crystal & method & remark & result \\
\hline
Bi single atom on defective free-standing 1H-WSe2 monolayer with a four-atom vacancy (1 W + 3 neighbouring Se) cut from the upper side & HSE06+rVV10 on r²SCAN+rVV10 geometries & not checked against measurements; leaving the opening costs more & barrier to pass through the sheet from where it lands (from above) 1.48 eV; barrier to pass through the sheet from where it lands (from below) 1.36 eV \\
Zn adatom on suspended graphene containing a divacancy (DV) & RPBE on r²SCAN+rVV10 geometries & not checked against measurements; a trap on the path costs more to leave & barrier to pass through the sheet from where it lands 0.91 eV \\
single Ta adatom on a free-standing pristine GaSe monolayer & RPBE on r²SCAN+rVV10 geometries & not checked against measurements; a trap on the path costs more to leave; the highest hop lies on one face, not in the crossing & barrier to pass through the sheet from where it lands 0.08 eV \\
one Zn atom on free-standing monolayer h-BN with a four-atom hole (one N and its three neighbours) whose 6 rim atoms each carry one H & RPBE on r²SCAN+rVV10 geometries & not checked against measurements & barrier to pass through the sheet from where it lands 1.88 eV \\
Ir adatom on free-standing 1L 1H-WS2 with one V_W point defect & HSE06+rVV10 on r²SCAN+rVV10 geometries & not checked against measurements; a lower path may be missing; leaving the opening costs more & barrier to pass through the sheet from where it lands 0.33 eV \\
single V adatom on a free-standing pristine GaS monolayer & rev-vdW-DF2 on r²SCAN+rVV10 geometries & not checked against measurements; a trap on the path costs more to leave; assumes that the spin changes freely & barrier to pass through the sheet from where it lands 0.85 eV \\
one Rh adatom on free-standing monolayer 1H-MoS2 with one Mo replaced by Nb & r²SCAN+rVV10 & not checked against measurements; assumes that the spin changes freely & barrier to pass through the sheet from where it lands 4.10 eV \\
single-atom In on a suspended graphene monolayer with a 21.8° misorientation tilt grain boundary built from pentagons and heptagons & HSE06+rVV10 on r²SCAN+rVV10 geometries & not checked against measurements & barrier to pass through the sheet from where it lands 9.43 eV \\
isolated Co atom on defective free-standing ML 1T-TiS2 (one V_S, upper S sublayer) & HSE06+rVV10 on r²SCAN+rVV10 geometries & not checked against measurements & barrier to pass through the sheet from where it lands (from above) 0.52 eV; barrier to pass through the sheet from where it lands (from below) 1.02 eV; barrier to pass through the sheet from its deepest site 0.44 eV \\
In single atom on defective free-standing 1H-WSe2 monolayer with a four-atom vacancy (1 W + 3 neighbouring Se) cut from the upper side & HSE06+rVV10 on r²SCAN+rVV10 geometries & not checked against measurements; leaving the opening costs more & barrier to pass through the sheet from where it lands (from above) 0.39 eV; barrier to pass through the sheet from where it lands (from below) 0.29 eV; barrier to pass through the sheet from its deepest site 0.57 eV \\
Li adatom on free-standing 1L 1H-MoTe2 with one V_Mo point defect & rev-vdW-DF2 on r²SCAN+rVV10 geometries & not checked against measurements; a trap on the path costs more to leave; assumes that the spin changes freely; leaving the opening costs more & barrier to pass through the sheet from where it lands 0.36 eV \\
one Li atom on a free-standing 1H-WSe2 sheet with an O impurity on one Se site of the upper surface & HSE06+rVV10 on r²SCAN+rVV10 geometries & not checked against measurements & barrier to pass through the sheet from where it lands (from above) 3.83 eV; barrier to pass through the sheet from where it lands (from below) 3.31 eV \\